DFT results

* copper indium aluminum telluride (CuIn4AlTe8) [No. 111]: PBEsol+D3(BJ) electron effective mass 0.08 m_0
* sodium lithium magnesium telluride (NaLiMgTe2) [No. 156]: PBEsol electron effective mass 0.18 m_0
* Sn2PtS4Se2 [P3m1]: LDA (remark: doubtful: the gap is so narrow that the bands may be inverted) electron effective mass 0.43 m_0
* tin zirconium lead oxide (SnZrPb2O7) [No. 5]: mTASK electron effective mass 1.13 m_0
* BaCaPI [R3m]: r2SCAN electron effective mass 0.49 m_0
* InAgSeTe [No. 9]: mTASK electron effective mass 0.11 m_0
* ordered Ge0.7Si0.3 [No. 44]: vdW-DF3-opt2 (remark: doubtful) electron effective mass 0.23 m_0
* strontium lead oxide (Sr2PbO4) [No. 11]: HSE06 electron effective mass 0.52 m_0
* barium titanium nitride (BaTiN2) [No. 129]: HISS (remark: doubtful) electron effective mass 0.36 m_0
* PtBaAs2O8 [No. 12]: LMBJ (remark: doubtful) electron effective mass 1.64 m_0
* strontium palladium hydride (SrPdH4) [No. 71]: HSE06 (remark: doubtful) electron effective mass 0.48 m_0
* VCdAgSO3 [No. 1]: PBEsol electron effective mass 1.75 m_0
* Zn2CdMgSe2S2 [No. 5]: r2SCAN electron effective mass 0.18 m_0
* LiTaIrGa [F-43m]: r2SCAN electron effective mass 0.37 m_0
* ordered K2Te0.5Se0.5 [No. 123]: r2SCAN electron effective mass 0.33 m_0
* magnesium cadmium zinc telluride (MgCd2ZnTe4) [No. 160]: LDA electron effective mass 0.09 m_0
* lithium zinc phosphide (LiZnP) [No. 186]: HLE16 electron effective mass 0.27 m_0
* potassium gold copper selenide (K2AuCuSe2) [No. 12]: r2SCAN+D3(BJ)-ATM electron effective mass 0.39 m_0
* ordered BaSe0.75Te0.25 [No. 47]: r2SCAN (remark: doubtful) electron effective mass 0.41 m_0
* MgCd3S2Te2 [Pm]: HISS+SOC electron effective mass 0.17 m_0
* Cd4MgS2Se3 [No. 160]: PBEsol electron effective mass 0.10 m_0
* ZnGeTe2 [No. 160]: LDA electron effective mass 0.19 m_0
* yttrium lutetium gallium telluride (YLuGa2Te6) [No. 8]: vdW-DF-cx electron effective mass 0.27 m_0
* CdHgZnTe3 [P3m1]: r2SCAN electron effective mass 0.05 m_0
* Cu2BaSiSe2Te2 [No. 5]: PBEsol electron effective mass 0.47 m_0
* BaBiO2I [I4mm]: PBEsol electron effective mass 0.46 m_0
* KInS2 [I-4m2]: r2SCAN electron effective mass 0.27 m_0
* ordered Cs0.75Rb0.25Br [No. 65]: PBEsol electron effective mass 0.37 m_0
* Be4Te3O [No. 215]: HSE06 electron effective mass 0.40 m_0
* SrMgZn2H7F [Amm2]: r2SCAN electron effective mass 0.37 m_0
* Al4P2AsSb [No. 82]: PBEsol (remark: doubtful) electron effective mass 0.25 m_0
* titanium platinum nickel germanide (Ti2PtNiGe2) [No. 160]: r2SCAN electron effective mass 2.48 m_0